Computed values

Within GGA-PBEsol, alpha-zinc phosphide (P4₂/nmc, tetragonal) is found to have an E_form of -0.17 eV atom⁻¹. Measurements on Zn3P2 (P42/nmc) find a formation enthalpy of -159 kJ/mol (298 K, relative to white phosphorus). Cu₂Ga₄P₂SeS₃ (C2, monoclinic) was studied in HSE, where its E_form equals -0.63 eV atom⁻¹. MnPt2Sn4 (R-3m) was studied in r²SCAN, where its E_form equals -0.42 eV atom⁻¹. Within PET-OMAD-S (machine-learned potential), InGa₂BP₄ (Pm, monoclinic) is found to have an E_form of -0.20 eV atom⁻¹. Within r2SCAN+SOC, V₁₁Ru (Immm, orthorhombic) (remark: doubtful: it includes the strain energy of another functional's geometry) is found to have an E_form of -0.13 eV atom⁻¹. Within SCAN, V₄Co₄Si₃Ge (P4̄3m, cubic) (remark: doubtful: it includes the strain energy of another functional's geometry) is found to have an E_form of -0.56 eV atom⁻¹. Within vdW-DF-C09, CoPdNi₂ (P6̄m2, hexagonal) (remark: doubtful: it includes the strain energy of another functional's geometry) is found to have an E_form of 0.07 eV atom⁻¹. A freestanding sheet of Ag₂TcI₆ (R3̄, rhombohedral) (1-layer-thick film) was studied in rVV10, where its E_form equals -0.32 eV atom⁻¹.